crystal & symmetry & method & remark & alloy formation enthalpy from the Pmmn parent compounds Mg2OS and Zn2OS [meV/atom] \\
\hline
Mg3 O2 S2 Zn1 & Pmm2 & HSE06 hybrid DFT & doubtful: the cell and its end members may not have kept one structure & -32.55 \\